First-principles data

## LiBa2AlGe2 (lithium barium aluminum germanide) in P-4m2
GGA-PBE results
atomic volume: 27.1 Å³/atom

## A15 Mo3Sn
r²SCAN results
atomic volume: 16.5 Å³/atom

## CsScSnSe3 (cesium scandium tin selenide) in Cmcm
r²SCAN results
atomic volume: 34.9 Å³/atom

## Cs2NaCoAs2 (cesium sodium cobalt arsenide) in C2/m
r²SCAN results
atomic volume: 30.4 Å³/atom